RPBE//r2SCAN+rVV10 predicts that the ligand transfer O* + Htfac → O-H* + tfac* (tfac = trifluoroacetylacetonate), which hands tfac to a top Ti atom (originally bonded to 5 O) on bare r-TiO2(110) (r = rutile) (surface area of 1.15 nm² per cell) (remark: not checked against measurements; sensitive to the slab's thickness) has an initial-state adsorption energy E_ads (negative values indicate binding) of 0.36 eV and a reaction energy referenced to the separated reactants of -0.11 eV. rev-vdW-DF2 gives RhF3 on Al/Rh-terminated RhAl(110) in the presence of preadsorbed chlorine (3.0 × 10¹⁴ atoms/cm²) (in-plane cell area 1.01 nm²) a net QTAIM charge on the adsorbate of -1.57 e, an adsorbate-induced work function change of 0.24 eV and a highest harmonic wavenumber of the adsorbate of 401 cm^-1. RPBE at r2SCAN's lattice gives an Al–N defect pair (Al_Sn–N_O) in cassiterite (SnO2) (charge +4, C1 symmetry, local vibrational mode: the 2nd highest of 6 found about its light atoms, an asymmetric O-N-O stretch) (remark: its lab check passed, but had no case like this; the defect has a further local mode, which wasn't calculated) an ω_harm of 1128 cm^-1. r2SCAN+rVV10 predicts that the removal of one surface atom as GeH2(g) on H-passivated Ge(110) slab, one H per top Ge atom, with 8.8 H per square nanometre adsorbed on it (surface area of 1.36 nm² per cell) (remark: not checked against measurements; a rebuilt layer, which a real surface needn't reach; an upper bound) has a lowest removal energy found among the sites, with any ligands supplied by the surface of 2.29 eV. rev-vdW-DF2 predicts that NH2 adsorbed on Ir(211) precovered with 1.6 hfac per nm² (1.82 nm² cell, hfac: hexafluoroacetylacetonate) (remark: this method missed its lab check on clean surfaces; the clean surface's cell may differ in width) has a shift in adsorption energy vs. the clean surface (positive if weaker) of -0.08 eV. r2SCAN predicts that the (10-10) surface of Pd2Si (P-62m) (Fe2P-type structure, 16.8 Å slab, relaxed in the 1×1 cell, cut between atomic planes 1.49 Å apart, with Pd and Si outermost on one side and Pd on the other, on the side cut with Pd outermost, for the Pd atom 1.60 Å below the outermost atom) (remark: may depend on the slab's thickness; the slab may have begun to change phase, so it may depend on the thickness) has an outward relaxation relative to the bulk-terminated position of 0.00 Å, a lateral displacement relative to the bulk-terminated position of 0.32 Å, a Bader effective charge Q of -0.60 e and a shortest Pd-Si interatomic distance of 2.401 Å. optB86b-vdW on r2SCAN geometries gives the Zr interstitial (Zr_i) in Ta5N6 (P63/mcm) (remark: not checked against measurements; it pushes an atom of Ta off its site) a heat of solution of Zr from bulk zirconium of -0.30 eV. HSE06 predicts that an O–Sc defect pair (O_N–Sc_Al) in w-AlN (energetically preferred configuration in each charge state) (remark: not checked against measurements) has a change in defect formation energy at -1.5% volumetric strain under hydrostatic deformation, charge state -1, Fermi level at the VBM of 246 meV, a change in defect formation energy at +1.5% volumetric strain under hydrostatic deformation, charge state -1, Fermi level at the VBM of -244 meV, a strain-induced shift in formation energy under -2% in-plane biaxial strain on (001), q = -1, EF = E_VBM of 546 meV, a strain-induced shift in formation energy under +2% in-plane biaxial strain on (001), q = -1, EF = E_VBM of -594 meV, a formation energy at -1% strain under [100] uniaxial stress relative to the unstrained crystal, charge state -1, energetically most favourable orientation, Fermi level at the valence band maximum of 98 meV and a formation energy at +1% strain under [100] uniaxial stress relative to the unstrained crystal, charge state -1, energetically most favourable orientation, Fermi level at the valence band maximum of -116 meV.